DFT results

When perovskite SrTiO3 with 3 Hf for Ti in 8 formula units (one quasi-random cell, stress-free, space group P1, pseudocubic axes a ≤ b ≤ c) is calculated with DFT-PBEsol (remark: not checked against measurements; omits the quantum motion that keeps real SrTiO3 non-polar; includes local shifts around the defects), the mean polar displacement Δ_Ti along a is 0.081 angstrom, the mean polar off-centring of titanium along the b axis is 0.082 angstrom and the average Ti polar off-centering along c is 0.046 angstrom.

When rutile TiO2 with 1 Mg_Ti and 1 V_O per 8-f.u. cell (lowest arrangement found, (110) film clamped to the lattice of SnO2, space group P1, the ideal rutile cell's axes a ≤ b) is calculated with r2SCAN+rVV10 (remark: not checked against measurements; for one orientation of the dopants; undoped rutile TiO2 comes out much too soft; includes local shifts around the defects), the mean polar displacement Δ_Ti along a is 0.048 angstrom, the mean polar off-centring of titanium along the b axis is 0.037 angstrom and the average Ti polar off-centering along c is 0.035 angstrom.

When the 8-formula-unit SrTiO3 perovskite supercell with 5 Zr substituted for Ti (one quasi-random cell, stress-free, space group P1, pseudocubic axes a ≤ b ≤ c) is calculated with r2SCAN+rVV10 (remark: not checked against measurements; omits the quantum motion that keeps real SrTiO3 non-polar; includes local shifts around the defects), the mean polar displacement Δ_Ti along a is 0.087 angstrom, the mean polar off-centring of titanium along the b axis is 0.084 angstrom and the average Ti polar off-centering along c is 0.006 angstrom.

We ran DFT-PBEsol on rutile-structured TiO2 with 2 barium substituted for titanium and 2 missing oxygen atoms per 8 formula units (lowest arrangement found, stress-free, space group Ima2, the ideal rutile cell's axes a ≤ b) (remark: not checked against measurements; the rutile cell is probably only metastable; the rutile cell is partly reconstructed; functionals give different space groups; undoped rutile TiO2 comes out much too soft; includes local shifts around the defects) and found that its mean polar displacement Δ_Ti along a is 0.000 angstrom, its mean polar off-centring of titanium along the b axis is 0.000 angstrom, its average Ti polar off-centering along c is 0.143 angstrom and its ionic dipole moment per unit volume from formal charges is 17.2 μC/cm2.

We ran DFT-PBEsol on rutile TiO2 with 2 Al for Ti and 1 O vacancy in 16 formula units (lowest arrangement found, (001) film at -2% biaxial strain, space group Cm, the ideal rutile cell's axes a ≤ b) (remark: not checked against measurements; the rutile cell can't hold a distortion that may lower it; functionals disagree on whether it's polar; undoped rutile TiO2 comes out much too soft; includes local shifts around the defects) and found that its mean polar displacement Δ_Ti along a is 0.032 angstrom, its mean polar off-centring of titanium along the b axis is 0.032 angstrom and its average Ti polar off-centering along c is 0.008 angstrom.

When the 4-formula-unit SrTiO3 perovskite supercell with 3 Ba substituted for Sr (lowest arrangement found, (001) film at +3% biaxial strain, space group Pmm2, pseudocubic axes a ≤ b) is calculated with r2SCAN+rVV10 (remark: not checked against measurements; for one orientation of the dopants; omits the quantum motion that keeps real SrTiO3 non-polar; includes local shifts around the defects), the mean polar displacement Δ_Ti along a is 0.173 angstrom, the mean polar off-centring of titanium along the b axis is 0.173 angstrom and the average Ti polar off-centering along c is 0.000 angstrom.

When Sn-substituted anatase TiO2 (1 Sn on Ti sites per 8 formula units) ((001) film at +2% biaxial strain, space group P2, the ideal anatase cell's axes a ≤ b) is calculated with r2SCAN+rVV10 (remark: not checked against measurements; functionals disagree on whether it's polar; includes local shifts around the defects), the mean polar displacement Δ_Ti along a is 0.003 angstrom, the mean polar off-centring of titanium along the b axis is 0.003 angstrom, the average Ti polar off-centering along c is 0.000 angstrom and the ionic dipole moment per unit volume from formal charges is 0.8 μC/cm2.

When rutile TiO2 with 2 Al_Ti and 1 V_O per 8-f.u. cell (lowest arrangement found, (001) film at +1% biaxial strain, space group Cm, the ideal rutile cell's axes a ≤ b) is calculated with DFT (LDA) (remark: not checked against measurements; undoped rutile TiO2 comes out much too soft; includes local shifts around the defects), the mean polar displacement Δ_Ti along a is 0.038 angstrom, the mean polar off-centring of titanium along the b axis is 0.038 angstrom, the average Ti polar off-centering along c is 0.040 angstrom and the ionic dipole moment per unit volume from formal charges is 12.5 μC/cm2.

When TiO2:Be,Sb (rutile, 1 Be_Ti + 2 Sb_Ti in 8 f.u.) (lowest arrangement found, stress-free, space group P1, the ideal rutile cell's axes a ≤ b) is calculated with r2SCAN+rVV10 (remark: not checked against measurements; the rutile cell is partly reconstructed; undoped rutile TiO2 comes out much too soft; includes local shifts around the defects), the mean polar displacement Δ_Ti along a is 0.066 angstrom, the mean polar off-centring of titanium along the b axis is 0.051 angstrom and the average Ti polar off-centering along c is 0.058 angstrom.

We ran DFT-PBEsol on anatase-type TiO2 containing 1 oxygen vacancy and 2 Ti-site Er for every 16 formula units (lowest arrangement found, stress-free, space group P1, the ideal anatase cell's axes a ≤ b) (remark: not checked against measurements; the anatase cell is probably only metastable; functionals disagree on whether it's polar; includes local shifts around the defects) and found that its mean polar displacement Δ_Ti along a is 0.008 angstrom, its mean polar off-centring of titanium along the b axis is 0.016 angstrom and its average Ti polar off-centering along c is 0.008 angstrom.

We ran DFT (LDA) on a coherent rutile TiO2/SiO2 multilayer with periodic (101) stacking (1 and 1 cation planes in turn, stress-free, space group P21, the ideal rutile cell's axes) (remark: not checked against measurements; undoped rutile TiO2 comes out much too soft) and found that its mean polar displacement Δ_Ti along a is 0.000 angstrom, its mean polar off-centring of titanium along the b axis is 0.111 angstrom and its average Ti polar off-centering along c is 0.000 angstrom.

When perovskite SrTiO3 with 1 Zr for Ti in 4 formula units ((111) film clamped to the lattice of SrRuO3, space group P1, pseudocubic axes a ≤ b ≤ c) is calculated with r2SCAN+rVV10 (remark: not checked against measurements; for one orientation of the dopants; omits the quantum motion that keeps real SrTiO3 non-polar; includes local shifts around the defects), the mean polar displacement Δ_Ti along a is 0.018 angstrom, the mean polar off-centring of titanium along the b axis is 0.021 angstrom and the average Ti polar off-centering along c is 0.072 angstrom.

When CaTiO3 in the perovskite structure with 1 vacant Ti site and 2 vacant O sites for every 8 formula units (lowest arrangement found, stress-free, space group P1, pseudocubic axes a ≤ b ≤ c) is calculated with DFT-PBEsol (remark: not checked against measurements; includes local shifts around the defects), the mean polar displacement Δ_Ti along a is 0.064 angstrom, the mean polar off-centring of titanium along the b axis is 0.038 angstrom and the average Ti polar off-centering along c is 0.004 angstrom.

We ran r2SCAN+rVV10 on TiO2:Lu,Ta (rutile, 1 Lu_Ti + 1 Ta_Ti in 8 f.u.) (lowest arrangement found, stress-free, space group Cm, the ideal rutile cell's axes a ≤ b) (remark: not checked against measurements; undoped rutile TiO2 comes out much too soft; includes local shifts around the defects) and found that its mean polar displacement Δ_Ti along a is 0.027 angstrom, its mean polar off-centring of titanium along the b axis is 0.027 angstrom and its average Ti polar off-centering along c is 0.002 angstrom.

When rutile TiO2 with 1 Mg_Ti and 1 V_O per 12-f.u. cell (lowest arrangement found, stress-free, space group Pm, the ideal rutile cell's axes a ≤ b) is calculated with r2SCAN+rVV10 (remark: not checked against measurements; undoped rutile TiO2 comes out much too soft; includes local shifts around the defects), the mean polar displacement Δ_Ti along a is 0.002 angstrom, the mean polar off-centring of titanium along the b axis is 0.002 angstrom and the average Ti polar off-centering along c is 0.061 angstrom.

We ran DFT-PBEsol on (Ca, H) co-doped rutile TiO2 (1 Ti-site Ca and 2 interstitial H in 8 f.u.) (lowest arrangement found, stress-free, space group Cm, the ideal rutile cell's axes a ≤ b) (remark: not checked against measurements; undoped rutile TiO2 comes out much too soft; includes local shifts around the defects) and found that its mean polar displacement Δ_Ti along a is 0.041 angstrom, its mean polar off-centring of titanium along the b axis is 0.015 angstrom, its average Ti polar off-centering along c is 0.000 angstrom and its ionic dipole moment per unit volume from formal charges is 7.6 μC/cm2.

We ran r2SCAN+rVV10 on the 8-formula-unit perovskite CaTiO3 cell containing 1 Sc and 1 Ta in place of Ti atoms (lowest arrangement found, stress-free, space group P1, pseudocubic axes a ≤ b ≤ c) (remark: not checked against measurements; includes local shifts around the defects) and found that its mean polar displacement Δ_Ti along a is 0.019 angstrom, its mean polar off-centring of titanium along the b axis is 0.028 angstrom and its average Ti polar off-centering along c is 0.056 angstrom.

When perovskite-phase PbTiO3 ((001) film at +2% biaxial strain, space group Amm2, pseudocubic axes a ≤ b) is calculated with r2SCAN+rVV10 (remark: not checked against measurements), the mean polar displacement Δ_Ti along a is 0.222 angstrom, the mean polar off-centring of titanium along the b axis is 0.222 angstrom and the average Ti polar off-centering along c is 0.000 angstrom.

When (La, N) co-substituted perovskite SrTiO3 (1 La on Sr sites and 1 N on O sites per 4 formula units) (lowest arrangement found, stress-free, space group P1, pseudocubic axes a ≤ b ≤ c) is calculated with DFT (LDA) (remark: not checked against measurements; omits the quantum motion that keeps real SrTiO3 non-polar; includes local shifts around the defects), the mean polar displacement Δ_Ti along a is 0.011 angstrom, the mean polar off-centring of titanium along the b axis is 0.031 angstrom and the average Ti polar off-centering along c is 0.004 angstrom.

When a (110) superlattice composed of the perovskites SrTiO3 and BaTiO3 (3 and 1 cation planes in turn, stress-free, space group Pm, pseudocubic axes a ≤ b) is calculated with DFT (LDA) (remark: not checked against measurements; functionals disagree on how polar it is; omits the quantum motion that keeps real SrTiO3 non-polar), the mean polar displacement Δ_Ti along a is 0.029 angstrom, the mean polar off-centring of titanium along the b axis is 0.029 angstrom and the average Ti polar off-centering along c is 0.026 angstrom.

We ran r2SCAN+rVV10 on (Y, F) co-substituted perovskite BaTiO3 (1 Y on Ti sites and 1 F on O sites per 8 formula units) (lowest arrangement found, stress-free, space group P1, pseudocubic axes a ≤ b ≤ c) (remark: not checked against measurements; includes local shifts around the defects) and found that its mean polar displacement Δ_Ti along a is 0.120 angstrom, its mean polar off-centring of titanium along the b axis is 0.048 angstrom and its average Ti polar off-centering along c is 0.070 angstrom.

We ran r2SCAN+rVV10 on rutile-structured TiO2 with Nd-for-Ti and F-for-O substitutions (1 and 1, respectively, per 8-f.u. supercell) (lowest arrangement found, stress-free, space group P1, the ideal rutile cell's axes a ≤ b) (remark: not checked against measurements; the rutile cell is partly reconstructed; undoped rutile TiO2 comes out much too soft; includes local shifts around the defects) and found that its mean polar displacement Δ_Ti along a is 0.032 angstrom, its mean polar off-centring of titanium along the b axis is 0.031 angstrom and its average Ti polar off-centering along c is 0.004 angstrom.

We ran DFT-PBEsol on anatase-type TiO2 containing 1 oxygen vacancy and 2 Ti-site Al for every 12 formula units (one quasi-random cell, stress-free, space group P1, the ideal anatase cell's axes a ≤ b) (remark: not checked against measurements; an anion lies between two sites, so this means little; includes local shifts around the defects) and found that its mean polar displacement Δ_Ti along a is 0.000 angstrom, its mean polar off-centring of titanium along the b axis is 0.007 angstrom, its average Ti polar off-centering along c is 0.033 angstrom and its ionic dipole moment per unit volume from formal charges is 9.1 μC/cm2.

We ran DFT-PBEsol on rutile TiO2 with 2 Al_Ti and 1 V_O per 8-f.u. cell (lowest arrangement found, (100) film clamped to the lattice of RuO2, space group P1, the ideal rutile cell's axes) (remark: not checked against measurements; functionals give different space groups; undoped rutile TiO2 comes out much too soft; includes local shifts around the defects) and found that its mean polar displacement Δ_Ti along a is 0.039 angstrom, its mean polar off-centring of titanium along the b axis is 0.039 angstrom and its average Ti polar off-centering along c is 0.112 angstrom.

When rutile TiO2 with 2 Al_Ti and 1 V_O per 8-f.u. cell (lowest arrangement found, (101) film clamped to the lattice of MoO2, space group P1, the ideal rutile cell's axes) is calculated with r2SCAN+rVV10 (remark: not checked against measurements; undoped rutile TiO2 comes out much too soft; includes local shifts around the defects), the mean polar displacement Δ_Ti along a is 0.080 angstrom, the mean polar off-centring of titanium along the b axis is 0.083 angstrom and the average Ti polar off-centering along c is 0.042 angstrom.

We ran r2SCAN+rVV10 on perovskite-phase SrTiO3 ((110) film clamped to the lattice of SrNbO3, space group Cc, pseudocubic axes a ≤ b) (remark: not checked against measurements; omits the quantum motion that keeps real SrTiO3 non-polar) and found that its mean polar displacement Δ_Ti along a is 0.083 angstrom, its mean polar off-centring of titanium along the b axis is 0.083 angstrom and its average Ti polar off-centering along c is 0.140 angstrom.

We ran DFT-PBEsol on (Y, Al) co-substituted perovskite CaTiO3 (1 Y on Ca sites and 1 Al on Ti sites per 8 formula units) (one quasi-random cell, stress-free, space group P1, pseudocubic axes a ≤ b ≤ c) (remark: not checked against measurements; includes local shifts around the defects) and found that its mean polar displacement Δ_Ti along a is 0.003 angstrom, its mean polar off-centring of titanium along the b axis is 0.018 angstrom and its average Ti polar off-centering along c is 0.024 angstrom.

When perovskite SrTiO3 with 1 Ti for Sr and 1 Sr vacancy in 8 formula units (lowest arrangement found, stress-free, space group P1, pseudocubic axes a ≤ b ≤ c) is calculated with DFT-PBEsol (remark: not checked against measurements; functionals give different space groups; omits the quantum motion that keeps real SrTiO3 non-polar; includes local shifts around the defects), the mean polar displacement Δ_Ti along a is 0.011 angstrom, the mean polar off-centring of titanium along the b axis is 0.073 angstrom and the average Ti polar off-centering along c is 0.308 angstrom.

We ran r2SCAN+rVV10 on (Ga, H) co-doped rutile TiO2 (1 Ti-site Ga and 1 interstitial H in 8 f.u.) (lowest arrangement found, stress-free, space group P1, the ideal rutile cell's axes a ≤ b) (remark: not checked against measurements; undoped rutile TiO2 comes out much too soft; includes local shifts around the defects) and found that its mean polar displacement Δ_Ti along a is 0.043 angstrom, its mean polar off-centring of titanium along the b axis is 0.009 angstrom and its average Ti polar off-centering along c is 0.051 angstrom.

We ran r2SCAN+rVV10 on rutile TiO2 with 1 Er for Ti and 1 interstitial H in 8 formula units (lowest arrangement found, stress-free, space group P1, the ideal rutile cell's axes a ≤ b) (remark: not checked against measurements; undoped rutile TiO2 comes out much too soft; includes local shifts around the defects) and found that its mean polar displacement Δ_Ti along a is 0.074 angstrom, its mean polar off-centring of titanium along the b axis is 0.043 angstrom and its average Ti polar off-centering along c is 0.010 angstrom.

We ran DFT-PBEsol on rutile TiO2 ((111) film at -2% biaxial strain, space group Cm, the ideal rutile cell's axes a ≤ b) (remark: not checked against measurements; functionals disagree on whether it's polar; its symmetry isn't settled; undoped rutile TiO2 comes out much too soft) and found that its mean polar displacement Δ_Ti along a is 0.017 angstrom, its mean polar off-centring of titanium along the b axis is 0.017 angstrom and its average Ti polar off-centering along c is 0.017 angstrom.

We ran DFT (LDA) on RP-phase Sr3Ti2O7 co-doped with 1 Al and 1 Nb at the Ti site per 2 f.u. (lowest arrangement found, stress-free, space group Amm2, the ideal Ruddlesden-Popper cell's axes a ≤ b) (remark: not checked against measurements; includes local shifts around the defects) and found that its mean polar displacement Δ_Ti along a is 0.000 angstrom, its mean polar off-centring of titanium along the b axis is 0.000 angstrom, its average Ti polar off-centering along c is 0.045 angstrom and its ionic dipole moment per unit volume from formal charges is 1.2 μC/cm2.